Computed values

[RPBE] rhodium silicide (011) surface [Pnma]: ΔE_COOH* (RPBE) = -0.75 eV, COOH adsorption energy minus HCOO adsorption energy using the RPBE functional = 0.61 eV, ΔE_HCOO* (RPBE) = -1.35 eV
[PBE] NbTc [Pm-3m], (211) surface: γ_surf = 2.85 J/m^2
[HSE06 with PBE spin-orbit shift and PBE potential alignment] GaIn3P4/GaAs heterostructure with a cation-first interface and +2.5% strain in GaAs (remark: positive if it keeps its carrier in the second material): VB offset = 0.444 eV, conduction band discontinuity = 0.216 eV
[PBE] CsZrRh5As2 [P4/mmm], (001) surface: γ_surf = 0.24 J/m^2
[r2SCAN] NiPrGe2 [Cmcm]: density = 7.61 g/cc, total density of states (TDOS) at E_F = 0.431 per eV per atom
[PBE] Ag-on-Ag(100) growth (strain +2%, substrate temperature 360 K, deposition rate 30 ML/s): energy barrier for descending a step = 0.453 eV
[HSE06] RbI7 [Pc]: theoretical band gap = 2.08 eV
[r2SCAN] Zn4P6ON12 (321) surface [I-43m] (remark: may be polar): γ_surf = 2.13 J/m^2
[r2SCAN] PdBaH (010) surface [Cmcm]: workfunction = 1.85 eV
[a learned potential, on a structure that the potential relaxed and DFT didn't] YCaSi2 [Pmmn]: mean atomic volume of the structure optimised with a machine-learned potential and not with DFT = 22.22 Å³ per atom, ΔE_f with both energy and relaxation from an ML potential instead of DFT = -0.705 eV per atom, MLIP energy above competing phases (MLIP-relaxed structure, no DFT relaxation) = 13 meV/atom
[HSE06] thallium oxychloride [R-3m]: theoretical smallest direct band-gap energy E_g,dir = 2.00 eV
[PBEsol] HfAg2Cl6 [P-31m]: theoretical band gap = 2.48 eV